DFT results

Ca₂Ga₂GeO₇ (P2₁, #4) by DD-r²SCANH with spin-orbit coupling -> lowest direct band-to-band transition energy minus band gap in DD-r2SCANH 0.10 eV
beta-Ta₂N, V_N× defect by r2SCAN -> net magnetic moment of the vacancy supercell relative to the pristine supercell 0.00 μB
CuNiCr₂O₈ (P-1, #2) by r²SCAN+U+rVV10 -> net spin moment 0.0 Bohr magnetons per atom
Cu₁₆Mg₇FeO₃₂ (P1, #1) by HSE06 -> enthalpy of formation -1.0 eV/atom
Li₂MgSiSe₄ (Pmn2₁, #31) by r²SCAN+rVV10 -> bulk modulus B0 38 GPa
ScCuIn2 (Cmcm) by r2SCAN -> enthalpy of formation -0.3 eV/atom
Ho5Ir3 (P63/mcm) by r2SCAN -> bulk modulus B0 93 GPa
RbBiClF3 (Pbca) by G0W0 with spin-orbit coupling -> calculated Eg 6.6 eV